Calculated properties

a-In-Zn-O (cation ratio In:Zn = 5:1), O atom (bonded to 4 In and 1 Zn; 3.97 Å from the defect) at interstitial H (charge +1; as a hydroxyl; nearest metals In at 2.6 Å, In at 2.6 Å, In at 2.6 Å, In at 2.8 Å and Zn at 2.8 Å); DFT-r2SCAN (remark: such values missed their lab check; a learned potential made the glass; includes a lasting rearrangement of the glass); ¹⁷O C_Q 1.45 MHz; quadrupolar asymmetry parameter η$_{Q}$ 0.81
a-InGaZnO (In:Ga:Zn = 1:4:1), O atom (bonded to 3 Ga and 1 Zn; to 2 Ga and 1 Zn without the defect; 3.33 Å from the defect) at an O vacancy holding one H (charge +1; as H on metal; the missing O was bonded to 1 In, 1 Ga and 1 Zn; nearest metals Ga at 1.9 Å, In at 2.2 Å, Zn at 2.2 Å, Ga at 3.4 Å and Ga at 3.6 Å); LAK on r2SCAN geometries (remark: such values missed their lab check; a learned potential made the glass); ¹⁷O C_Q -2.59 MHz
a-In-Zn-O (cation ratio In:Zn = 1:2), O atom (neighbours Zn at 1.93 Å (which has 4 O), Zn at 2.00 Å (3 O), In at 2.15 Å (5 O), Zn at 2.45 Å (6 O); 2.92 Å from the defect) at interstitial H (charge -1; as H on metal; nearest metals Zn at 1.6 Å, Zn at 1.8 Å, Zn at 2.5 Å, In at 2.9 Å and Zn at 3.3 Å); DFT-r2SCAN (remark: such values missed their lab check; a learned potential made the glass; usually not the lowest form at this charge); ¹⁷O C_Q 2.66 MHz; quadrupolar asymmetry parameter η$_{Q}$ 0.29
a-InGaZnO (In:Ga:Zn = 1:2:1), O atom (bonded to 2 Ga and 1 Zn; 3.34 Å from the defect) at interstitial H (charge -1; as H on metal; nearest metals In at 1.7 Å, Ga at 2.5 Å, Ga at 3.1 Å, Ga at 3.1 Å and In at 3.2 Å); LAK on r2SCAN geometries (remark: such values missed their lab check; a learned potential made the glass; usually not the lowest form at this charge); ¹⁷O C_Q 5.38 MHz
a-Ga-Zn-O (cation ratio Ga:Zn = 1:5), O atom (bonded to 1 Ga and 3 Zn at 1.87 to 2.12 Å), defect-free, quenched sample 4; HSE06 on r2SCAN geometries (remark: such values missed their lab check; a learned potential made the glass); ¹⁷O C_Q -3.18 MHz
amorphous InGaZnO$_{4}$ generated with a cooling rate of 3 K/ps, O atom (bonded to 2 In and 1 Ga at 1.93 to 2.20 Å), defect-free, quenched sample 6; HSE06 on r2SCAN geometries (remark: such values missed their lab check; a learned potential made the glass); ¹⁷O C_Q 4.05 MHz
amorphous In-Ga-Zn oxide (In:Ga:Zn = 5:1:3), O atom (bonded to 1 Ga and 3 Zn at 1.87 to 2.11 Å), defect-free, quenched sample 5; HSE06 on r2SCAN geometries (remark: such values missed their lab check; a learned potential made the glass; the sign means little, as η is near 1); ¹⁷O C_Q -2.90 MHz
a-InGaZnO (In:Ga:Zn = 10:1:1), O atom (bonded to 2 In and 1 Ga; 2.51 Å from the defect) at interstitial H (charge -1; as H on metal; nearest metals In at 1.8 Å, Ga at 2.3 Å, In at 2.9 Å, In at 2.9 Å and In at 3.7 Å); DFT-r2SCAN (remark: such values missed their lab check; a learned potential made the glass; usually not the lowest form at this charge); ¹⁷O C_Q 5.06 MHz; quadrupolar asymmetry parameter η$_{Q}$ 0.59